Simulation summary

Calculations on a complex of substitutional B on the Al site and a N interstitial in aluminium nitride (charge +2, spin 1/2, about Cs symmetry, nucleus: N with 2 N at 1.40 to 1.41 Å and 1 B at 1.45 Å, part of the defect and with the most spin) with hybrid DFT (HSE06) yield a ¹⁴N principal hyperfine coupling constant (smallest in magnitude) of 4.59 MHz, an intermediate-magnitude principal value of the ¹⁴N hyperfine tensor of 4.78 MHz, a principal ¹⁴N hyperfine coupling constant of largest magnitude of 110 MHz and a core spin-polarisation contribution to the ¹⁴N Fermi contact term of -35.6 MHz.